First-principles data

HI on the (110) surface of molybdenum precovered with 2.9 (CH3)3CN species per nm², lateral cell area: 1.75 nm²
functional: r²SCAN+rVV10//rev-vdW-DF2
remark: the same calculation in rev-vdW-DF2 missed its lab check on clean surfaces; an adsorbed state may be short-lived; the clean surface's cell may differ in width
change in E_ads with respect to the pristine surface (positive = less strongly bound): 0.24 eV

adsorbed CH2OH on Ir(111) (cyclopentadienyl precoverage 1.9 nm⁻²), lateral cell area: 1.61 nm²
functional: optB88-vdW//rev-vdW-DF2
remark: the same calculation in rev-vdW-DF2 missed its lab check on clean surfaces; the layer has a lower arrangement that the search missed; the clean surface's cell may differ in width
change in E_ads with respect to the pristine surface (positive = less strongly bound): 0.14 eV